Computed values

formula & theory & remark & result \\
\hline
amorphous Co44P25Fe16Ta15 & DFT-r2SCAN & a learned potential made the glass & ρ 9.657 g/cc; mean coordination number (MCN) 11.815; average bond length 2.561 Å; per-atom formation energy -0.260 eV atom⁻¹ \\
amorphous (Al₂O₃)₀.₄₂₉(MgO)₀.₄₇₁(SiO₂)₀.₁ & r2SCAN+rVV10 & a learned potential made the glass & ρ 3.045 g/cc; Young's modulus 135.392 GPa; mean cationic coordination number ⟨CN⟩ 4.551; average bond length 1.867 Å; per-atom formation energy -3.125 eV atom⁻¹ \\
amorphous Ge₁₆Se₈₄ (at.%) & r2SCAN+rVV10 & a learned potential made the glass & ρ 4.19 g/cc \\
amorphous Si₀.₅₂Y₀.₂₅Sr₀.₂₃O₁.₅₂₅N₀.₀₈ & a learned potential & - & ρ 3.668 g/cc; number density 69.772 atoms/nm³; mean cationic coordination number 5.332 \\
amorphous Ni₅₀B₄₀Ta₁₀ & DFT-r2SCAN & a learned potential made the glass & ρ 9.17 g/cc \\
amorphous (HfO₂)₀.₈₀₂(Al₂O₃)₀.₁₉₈ & r2SCAN+rVV10 & a learned potential made the glass & ρ 7.793 g/cc; Young's modulus 152.087 GPa; mean cationic coordination number ⟨CN⟩ 5.824; average bond length 2.026 Å; per-atom formation energy -3.571 eV atom⁻¹ \\
amorphous Hf₀.₅₇Al₀.₄₃O₁.₂₇₆N₀.₃₃₉ & r2SCAN+rVV10 & a learned potential made the glass & ρ 7.44 g/cc \\
amorphous (In₂O₃)₀.₅₆₂(GeO₂)₀.₄₃₈ & r2SCAN+rVV10 & a learned potential made the glass & ρ 6.273 g/cc; Young's modulus 98.473 GPa; mean cationic coordination number ⟨CN⟩ 5.356; average bond length 2.072 Å; per-atom formation energy -1.784 eV atom⁻¹ \\
amorphous (Ta₂O₅)₀.₄₁₈(HfO₂)₀.₂₅₅(ZrO₂)₀.₂₅₅(SiO₂)₀.₀₇₁ & r2SCAN+rVV10 & a learned potential made the glass & ρ 7.27 g/cc \\
amorphous Fe73Co15B12 & DFT-r2SCAN & a learned potential made the glass; some cells are partly ordered & ρ 7.65 g/cc \\
amorphous Si95Sr5 oxide & a learned potential & - & ρ 2.307 g/cc; number density 65.812 atoms/nm³; mean cationic coordination number 4.130 \\
amorphous (Ta₂O₅)₀.₄₂₉(TiO₂)₀.₅₇₁ & r2SCAN+rVV10 & a learned potential made the glass & ρ 6.53 g/cc \\